| Compound | Symmetry | Theory | B_R (300 K, r2SCAN) [GPa] |
|---|---|---|---|
| LaNi2P2 | P4/nmm, no. 129 | r2SCAN, Reuss's bound at 300 K | 128.6 |
| TiNb2C2 | R-3m | r2SCAN, Reuss's bound at 300 K | 228.6 |
| MnPd4 | I4/m, no. 87 | r2SCAN, Reuss's bound at 300 K | 155.4 |
| Lu2IrGe2 | C2/m, no. 12 | r2SCAN, Reuss's bound at 300 K | 108.6 |
| Sr2GeN2 | Cmce | r2SCAN, Reuss's bound at 300 K | 62.6 |
| Mn6Ga2C | P4/mmm, no. 123 | r2SCAN, Reuss's bound at 300 K | 93.1 |
| Y3Ni4Ga4 | Immm | r2SCAN, Reuss's bound at 300 K | 102.7 |
| Sc4Ir2Pd | I4/mmm | r2SCAN, Reuss's bound at 300 K | 101.0 |
| Ca3MoO6 | R-3, no. 148 | r2SCAN, Reuss's bound at 300 K | 112.0 |
| ZnSb4O9 | P2/c, no. 13 | r2SCAN, Reuss's bound at 300 K | 84.9 |
| Zr4InC2 | Cmcm, no. 63 | r2SCAN, Reuss's bound at 300 K | 145.6 |
| Ba2LaMn3O7 | Pmmm | r2SCAN, Reuss's bound at 300 K | 115.0 |
| MnSn2 | I4/mcm, no. 140 | r2SCAN, Reuss's bound at 300 K | 50.2 |
| Ca3VN3 | Cmcm | r2SCAN, Reuss's bound at 300 K | 90.1 |
| UTcC2 | Pnma, no. 62 | r2SCAN, Reuss's bound at 300 K | 240.5 |
| BaLa2ZnO5 | I4/mcm, no. 140 | r2SCAN, Reuss's bound at 300 K | 111.8 |